DFT results

compound; case; method; relaxation volume at charge +1, Fermi level at the top of the valence band [Å3]; relaxation volume in charge state +1 with the Fermi level at the conduction band minimum [Å3]; min. slope of formation energy vs. (001) biaxial tensile strain across orientational variants of the defect, q = +1, E_F = VBM [meV/%]; biaxial strain coefficient of the defect formation energy ((001) plane, tensile positive), highest value over all orientations, charge state +1, Fermi energy at the valence-band edge [meV/%]; lowest slope of formation energy vs. tensile strain among defect orientations, uniaxial stress along [110], charge +1, Fermi level at the valence band maximum [meV/%]; maximum strain derivative of the defect formation energy over orientations, uniaxial tension along [110], charge state +1, Fermi level at the VBM [meV/%]
diamond (C); O–vacancy pair (V_C–O_C), in its lowest form at each charge; DFT-HSE06; 0.7; 1.6; -90; -13; -60; 47